silicon dangling bond with three carbon back bonds near the interface between SiO₂ and the polar surfaces of 4H-SiC, 0.8 Å into the 4H-SiC from interface 1, the Si face, (0001), of 4H-SiC against SiO2, total charge 0, reaction: Si• + NH3 → Si-NH2 + H | HISS (remark: one path at one site in one model; an end point may not be fully relaxed; more than one step, with one saddle converged; not checked against measurements) | TS energy referenced to the separated reactants, neutral dangling bond and gas-phase NH₃: 2.64 eV
SiO₂ on pseudomorphic Si₀.₇₅Ge₀.₂₅(001) with the in-plane lattice constant of Si, Si dangling bond (backed by two Si and one Ge, a centre of the Pb family) near the interface, 0.9 Å into the Si0.75Ge0.25 from interface 1, total charge 0, reaction: Si• + NH3 → Si-NH2 + H | RPBE (remark: one path at one site in one model; the bonds that change differ from those named; the released atom ends up bonded, not free; may include a change elsewhere in the stack; not checked against measurements) | TS energy referenced to the separated reactants, neutral dangling bond and gas-phase NH₃: 1.22 eV
Si_2O≡Si dangling bond near the Si(001)/SiO₂ interface, 1.2 Å into the Si from interface 1, total charge 0, reaction: Si• + NH3 → Si-NH2 + H | LC-ωPBE (remark: one path at one site in one model; the released atom ends up bonded, not free; an end point may not be fully relaxed; more than one step, with one saddle converged; not checked against measurements) | TS energy referenced to the separated reactants, neutral dangling bond and gas-phase NH₃: 0.50 eV